β-Ca3N2 by HSE → calculated minimum vertical band gap 1.835 eV; vs experiment: Ca3N2 (α, anti-bixbyite, Ia-3): band gap 1.55 eV
β-As2Te3, 2D form, 3 layers thick by HSE06+D3 → calculated minimum vertical band gap 0.740 eV, hole eff. mass (directional harmonic avg.) 0.413 m_0; vs experiment: bulk As2Te3 (C2/m): band gap 1.0 eV (298 K)
K2SCl6 [C2/m], (110) surface plane, 11.1 Å thick layer by r²SCAN → calculated minimum vertical band gap 2.444 eV
ordered SnS0.5Se1.5 [Cm], 2D form, 1-layer-thick film by HSE06+D3 → calculated minimum vertical band gap 1.775 eV